Calculations on KAu6In4 (space group P-6) with r²SCAN+rVV10 yield a shear modulus of 18 GPa and a Young's modulus of 51 GPa.
With r²SCAN, we obtain for LaHf27Zr26N54 (space group P-1) a theoretical band gap of 0.0 eV.